Mg2B (C2/m, No. 12), carbon incorporated on the boron sublattice (C_B), substituted fraction x = 1/18 by DFT-HSE06 -> substitutional energy 0.85 eV
HfPtAl (P-62c), Sc substituting for Hf, 1 in 12 by PET-OMAD-S (machine-learned potential) -> substitutional energy -0.28 eV
Y3GaO (Cmcm, No. 63), cadmium incorporated on the gallium sublattice (Cd_Ga), substituted fraction x = 1/6 by PET-OMAD-S (machine-learned potential) -> substitutional energy 0.87 eV
cubic double perovskite Ba2YMoO6, scandium incorporated on the yttrium sublattice (Sc_Y), substituted fraction x = 1/4 by DFT-HSE06 -> substitutional energy -0.21 eV
Mo3Pd13 (Amm2, No. 38), nickel incorporated on the palladium sublattice (Ni_Pd) (site 1 of 7), substituted fraction x = 1/26 by DFT-HSE06 -> substitutional energy 0.59 eV
TaIrNiZn (I-4m2), Fe substituting for Ir, 1 in 8 by DFT-r2SCAN -> substitutional energy 1.72 eV
Sc4AgZnGa2 (R-3m), Ti substituting for Sc (8-fold site), 1 in 16 by r²SCAN+D3(BJ) -> substitutional energy 0.59 eV
SiO2 (Cc, No. 9), antimony incorporated on the silicon sublattice (Sb_Si) (site 2 of 2), substituted fraction x = 1/12 by DFT-PBEsol -> substitutional energy 6.26 eV
Li2CrF6 (P42/mnm), Zn substituting for Li, 1 in 8 by DFT-r2SCAN (remark: doubtful) -> substitutional energy 0.40 eV
Mg2Cd4S3Se3 (P2/m, No. 10), tellurium incorporated on the selenium sublattice (Te_Se) (next to 2 Cd and 4 Mg), substituted fraction x = 1/6 by PBEsol+D3(BJ) (remark: doubtful: it includes the strain energy of another functional's geometry) -> substitutional energy 1.24 eV
HHgOF (P2_12_12_1, No. 19), cadmium incorporated on the mercury sublattice (Cd_Hg), substituted fraction x = 1/8 by rVV10 -> substitutional energy -2.05 eV
Sc5Ru4Ga (P4/mmm, No. 123), cadmium incorporated on the gallium sublattice (Cd_Ga), substituted fraction x = 1/4 by r²SCAN+SOC (remark: doubtful: it includes the strain energy of another functional's geometry) -> substitutional energy 0.69 eV
chalcopyrite CuInS2 (I-42d), Ta substituting for In, 1 in 8 by DFT-HSE06 (remark: doubtful: it includes the strain energy of another functional's geometry) -> substitutional energy 1.13 eV
Y2Co3Ge (R-3m, No. 166), zirconium incorporated on the yttrium sublattice (Zr_Y), substituted fraction x = 1/8 by MACE-MPA-0 (machine-learned potential) -> substitutional energy -0.11 eV
NaCl-type InAs, palladium incorporated on the indium sublattice (Pd_In), substituted fraction x = 1/16 by DFT-HSE06 (remark: doubtful) -> substitutional energy -0.49 eV
ordered In0.5Al0.5P (I-42d, No. 122), cadmium incorporated on the indium sublattice (Cd_In), substituted fraction x = 1/8 by DFT (LDA) (remark: doubtful: it includes the strain energy of another functional's geometry) -> substitutional energy 1.17 eV
TiWCo4 (P-6m2), V substituting for Ti, 1 in 6 by DFT-r2SCAN -> substitutional energy 0.50 eV
beta-NiAl, indium incorporated on the nickel sublattice (In_Ni), substituted fraction x = 1/16 by optB86b-vdW (remark: doubtful: it includes the strain energy of another functional's geometry) -> substitutional energy 3.08 eV
Sr2Cu2SSeF2 (P4mm, No. 99), magnesium incorporated on the copper sublattice (Mg_Cu), substituted fraction x = 1/8 by DFT-r2SCAN -> substitutional energy 0.36 eV
scheelite-type CaMoO4 (I41/a), Ti substituting for Ca, 1 in 4 by optPBE-vdW -> substitutional energy 3.26 eV
D022 VPd3, titanium incorporated on the vanadium sublattice (Ti_V), substituted fraction x = 1/8 by PET-OMat-S (machine-learned potential) -> substitutional energy -1.43 eV
CoSn2 (I4/mcm, No. 140), titanium incorporated on the tin sublattice (Ti_Sn), substituted fraction x = 1/16 by r²SCAN+SOC -> substitutional energy -0.85 eV
ZrMo2B4 (C2/m, No. 12), tantalum incorporated on the molybdenum sublattice (Ta_Mo), substituted fraction x = 1/10 by DFT-r2SCAN -> substitutional energy -0.95 eV
Ti2AlC MAX phase (P63/mmc), Sb substituting for Al, 1 in 8 by DFT-HSE06 -> substitutional energy -0.51 eV
MgAg2SnS4 (P-42m, No. 111), zinc incorporated on the silver sublattice (Zn_Ag), substituted fraction x = 1/8 by DFT-r2SCAN -> substitutional energy -0.51 eV
Pt7Cu (Fm-3m), Ag substituting for Cu, 1 in 4 by DFT-r2SCAN (remark: doubtful: it includes the strain energy of another functional's geometry) -> substitutional energy 0.47 eV
ZrPtSe2Te2 (P3m1, No. 156), chlorine incorporated on the selenium sublattice (Cl_Se) (next to 3 Zr), substituted fraction x = 1/8 by r²SCAN+D3(BJ) -> substitutional energy -0.42 eV
V5Mn6Ga (C2/m, No. 12), tantalum incorporated on the vanadium sublattice (Ta_V) (site 2 of 3), substituted fraction x = 1/10 by BLYP (remark: doubtful: it includes the strain energy of another functional's geometry) -> substitutional energy 0.27 eV
A15 Nb3Sn (Pm-3n), Au substituting for Nb, 1 in 24 by DFT-PBEsol -> substitutional energy -0.17 eV
AlN, Bi incorporated on the Al sublattice, 1 of 36 replaced by DFT-PBEsol -> substitutional energy 6.87 eV
FePd2O6, platinum incorporated on the palladium sublattice (Pt_Pd) in a sheet, substituted fraction x = 1/8 by r²SCAN+rVV10 (remark: doubtful: the cells may be in different spin or electronic states, so their differences needn't come from the stated change) -> substitutional energy -0.85 eV
TaRh (Pmma), Ti substituting for Ta (site 1 of 2), 1 in 12 by r²SCAN+SOC (remark: doubtful: it includes the strain energy of another functional's geometry) -> substitutional energy -0.45 eV